Calculated properties

With r2SCAN meta-GGA, we obtain for Ca6Cu2Sn [Immm] a ΔEf of -0.27 eV per atom. Calculations on AgHfNaTe3 [P21/m] with r2SCAN+rVV10 yield a ΔEf of -0.82 eV per atom. With r2SCAN meta-GGA, we obtain for B6Co21In2 [Fm-3m] a ΔEf of -0.06 eV per atom. With r2SCAN meta-GGA, we obtain for SrAg2 [P6/mmm] a ΔEf of -0.27 eV per atom. With r2SCAN meta-GGA, we obtain for Y2SnGe2 [P4/mbm] a ΔEf of -0.77 eV per atom. With r2SCAN+rVV10, we obtain for NH4VO2(SO4)·3H2O [P21] a ΔEf of -1.29 eV per atom. Calculations on In2O6Pu [P42/mnm] with r2SCAN+U yield a ΔEf of -2.16 eV per atom. Calculations on AsC2Ti4Zn [P-6m2] with r2SCAN meta-GGA yield a ΔEf of -0.80 eV per atom. With r2SCAN meta-GGA, we obtain for LaYIn2 [Fm-3m] a ΔEf of -0.62 eV per atom. With r2SCAN meta-GGA, we obtain for Y3Zn4Sn4 [Immm] a ΔEf of -0.43 eV per atom. With r2SCAN+rVV10, we obtain for La6GeSe3S2 [C2/m] a ΔEf of -2.15 eV per atom. Calculations on Ca2LaO6U [Pc] with r2SCAN+U yield a ΔEf of -3.57 eV per atom. Calculations on CaFe6Mn2O24Sr7 [Amm2] with r2SCAN+U yield a ΔEf of -2.30 eV per atom. With r2SCAN meta-GGA, we obtain for C6CaN6O6Ra2 [R-3] a ΔEf of -1.36 eV per atom. Calculations on Pd4SbZr [Cmmm] with r2SCAN meta-GGA yield a ΔEf of -0.65 eV per atom. Calculations on Li2MnNpO6 [R3] with r2SCAN meta-GGA yield a ΔEf of -2.49 eV per atom. With r2SCAN+rVV10, we obtain for PbAmI4 [C2/m] a ΔEf of -1.17 eV per atom. With r2SCAN meta-GGA, we obtain for B2MgNi5 [Immm] a ΔEf of -0.24 eV per atom. Calculations on B6Fe20Ta3 [Fm-3m] with r2SCAN meta-GGA yield a ΔEf of -0.18 eV per atom. Calculations on CoRhSnTi [F-43m] with r2SCAN meta-GGA yield a ΔEf of -0.57 eV per atom. With r2SCAN meta-GGA, we obtain for ZrRhIn [Pnma] a ΔEf of -0.70 eV per atom. With r2SCAN meta-GGA, we obtain for IrLiPt2 [Cmmm] a ΔEf of -0.41 eV per atom. With r2SCAN meta-GGA, we obtain for FeMoTa2 [Fm-3m] a ΔEf of -0.09 eV per atom. With r2SCAN meta-GGA, we obtain for Pr2Zn17 [R-3m] a ΔEf of -0.30 eV per atom.